DFT results

[optB88-vdW//r2SCAN+rVV10] amorphous SiO2 with 4.1×10¹⁴ OH/cm², reaction [C2H3O2]* + MoF6 → F* + [C2H3O2]MoF5 at a full inhibitor layer of acetic acid (bound by AcOH + OH* → C2H3O2* + H2O; 3.4 per nm²), 1.45 nm² cell (remark: not checked against measurements; one patch of a glass that a learned potential made; the slab has a lower form): reaction energy (from the separated reactants to the adsorbed products) = -0.85 eV